Simulation summary

fluorinated monoclinic HfO2(-111), with 18.3 F per nm², surface F atom (bonded to Hf; 0.5 Å below the adsorbate-free surface's top heavy atom) beside intact adsorbed EtCOOH, coverage 0.76 per nm² / HSE06 ΔSCF on r2SCAN+rVV10 geometries (remark: its lab check passed, but had no case like this; the surface is metastable, as it has a lower form; a bond of the surface opens) / F 1s binding energy (referenced to the vacuum level of the adsorbate-free surface, calibrated to one measured line) 691.17 eV